First-principles data

## As dangling bond (backed by two Ga) with O in place of the As near the interface of Al2O3 on As-terminated GaAs(001), 0.7 Å beneath the top (001) surface of GaAs, As-terminated, in contact with Al2O3, interface 1
HSE06 results
remark: one site in one model; not checked against measurements
passivation reaction energy (negative if exothermic) exchanging atoms with O2 molecules and grey As (Fermi level at mid-gap of GaAs): -1.71 eV